DFT results

Crystal	Symmetry	Case	Theory	Remark	Result	expt.
In2PAs	P3m1	-	PBEsol0	-	calculated band gap 1.25 eV	-
hexagonal-diamond germanium (10-10)	#194	6.9 Å film, hydrogen-capped	PBEsol	-	electron affinity 3.57 eV	-
aluminium bromide	#12	two-dimensional crystal, 3 layers	HSE06@PBE	-	electron affinity 2.82 eV	-
Sn2Si3C4Ge	#156	-	PBE	-	lattice constant a 3.440 Å; lattice constant c 14.44 Å	-
ordered Hf0.5Zr0.5O2	-	slab cut parallel to the (010) plane, about 10 Å thick (on the ordered crystal's own axes)	rSCAN	-	ionization potential 7.44 eV	-
B8P3N5	#8	-	PBEsol	-	formation energy -0.54 eV per atom	-
ordered In0.75Ga0.25N	#6	-	HSE03	-	calculated widest gap near the Fermi level 0.893 eV; calculated gap between filled and empty levels 0.893 eV	-
dhcp aluminum	-	substitutional germanium (Ge_Al) (site 1 of 2), under +2% of biaxial strain in the (0001) plane, 1 in 36	PBE	doubtful: it includes the strain energy of another functional's geometry	substitution energy 0.47 eV	-
spinel nickel germanate	-	-	BLYP	-	largest spin moment on one atom 1.551 μB	ordered moment 2.2 μB (cubic, for Ni, 4.2 K)
bcc vanadium	-	neutral vanadium vacancy (Vac_V), 32-atom cell, from the pure elements	EAM (force field)	-	formation energy 2.64 eV	V (bcc, Im-3m): vacancy formation energy 2.1 eV
Re3MoTe8	#6	-	PET-OMat-S (machine-learned potential)	doubtful: it includes the strain energy of another functional's geometry	formation energy -0.04 eV per atom	-
2H-gallium(III) phosphide (11-20)	-	11.6 Å film	PBEsol+D3(BJ)	-	ionization potential 5.40 eV	GaP (F-43m): ionisation energy 5.86 eV
rhombohedral barium titanium oxide	-	nitrogen on the oxygen site (N_O), 16.7% N	PBEsol	-	lattice constant a 5.680 Å; lattice constant c 6.957 Å; mean distance from the doped site to its nearest neighbour 2.039 Å; change in volume per atom 1.073 %	-
KRbAl2Ge2O8	#143	-	PBE	-	static dielectric constant 8.4	-
IrO2	P42/mnm	(110) surface, 6.4 Å film	RPBE	-	work function 5.96 eV	-
potassium phosphide (10-10)	#194	9.9 Å film	PBE	-	surface energy 0.37 J/m²	-
HfZrS4	C2/m	sheet, 2 layers	PBE+D3(BJ)	-	cleavage energy 0.43 J/m²	-
IrRh2Sn (100)	#139	5.9 Å film	PBEsol	-	mean distance to the nearest neighbour 2.678 Å; distance between the film's outermost nuclei 4.324 Å; shortest distance between two atoms 2.645 Å	-
HfTiN (010)	#65	3.7 Å film	PET-MAD-S 1.6 (machine-learned potential)	-	surface energy 2.67 J/m²	-
Li3AlGa2O6	#12	-	PBE	-	bulk modulus 129 GPa	-
CdMnBr4	-	two-dimensional crystal	PBE+U	doubtful	hole mass (harmonic mean over directions) 0.799 m_e	-
AuCu3-type ScIn3	-	-	r2SCAN	-	density of states within about 0.4 eV of the Fermi level 0.374 states/eV per atom	-
Fe3Co2 (010)	#69	3.9 Å film	EAM (force field)	-	surface energy 1.70 J/m²	-
ZrTiO4	Cm	V substituting for Ti (4-fold site), 16.7% V	PBEsol	-	lattice constant a 12.62 Å; lattice constant b 3.903 Å; lattice constant c 9.090 Å; mean distance from the doped site to its 4 nearest neighbours 1.903 Å; change in volume per atom 1.295 %	-
VSiC2	#156	bismuth on the vanadium site (Bi_V) (site 2 of 2), 12.5% Bi	PBE	-	density of states within about 0.4 eV of the Fermi level 0.411 states/eV per atom	-
Pt2HgSe3	#164	antimony on the mercury site (Sb_Hg), 16.7% Sb	PBE	-	lattice constant a 7.544 Å; lattice constant c 5.467 Å; mean distance from the doped site to its 6 nearest neighbours 3.021 Å; change in volume per atom 0.727 %	-
In2Ga2AlP5 (010)	#44	4.0 Å film	PBEsol	-	mean distance to the nearest neighbour 2.336 Å; distance between the film's outermost nuclei 4.826 Å; shortest distance between two atoms 2.281 Å	-
cuprous iodide	#156	two-dimensional crystal, 3 layers	r2SCAN+D3(BJ)	-	ionization potential 4.92 eV	CuI (F-43m): ionisation energy 5.2 eV
HfTaCN	#1	neutral carbon vacancy (V_C) (next to 1 Hf and 5 Ta), 24-atom cell	PBEsol	-	density of states within about 0.4 eV of the Fermi level 0.337 states/eV per atom	-
Mg12Co5Ni	#21	-	MACE-MPA-0 (machine-learned potential)	-	shear modulus (Hill average) 24.83 GPa; Young's modulus (Hill average) 65.91 GPa; highest zone-centre vibration of the computed cell 278.5 cm⁻¹; energy of mixing from Mg2Ni and Mg2Co in the P6222 structure 3.096 meV/atom	-
Nb2AlC MAX phase (11-20)	#194	4.6 Å film	PBEsol	-	work function 3.69 eV	-
MnFe2Ni3	Pmmm	-	PBE	-	density of states within about 0.2 eV of the Fermi level 1.007 states/eV per atom; spin polarisation near the Fermi level 24.48 %; largest spin moment on one atom 2.529 μB	-